Simulation summary

[DFT (PBE)] HfTi2Nb3C5N (Cm): density of states within about 0.4 eV of the Fermi level = 0.294 states/eV per atom
[rev-vdW-DF2] ordered SnS0.75Se0.25Te (P3m1) (remark: doubtful: the average over energy may be far from the value at the Fermi level itself, and can even change the other way): density of states within about 0.4 eV of the Fermi level = 0.429 states/eV per atom
[LDA (VWN)] intermetallic Mg5Hg (P2/m): density of states within about 0.4 eV of the Fermi level = 0.359 states/eV per atom
[DFT (PBE)] titanium ruthenium oxide (TiRu3O8) (Immm), (001) plane strained biaxially by +0.8%: density of states within about 0.4 eV of the Fermi level = 0.655 states/eV per atom, energy relative to the unstrained cell = 2.094 meV/atom, mean in-plane stress, positive in tension = 4.162 GPa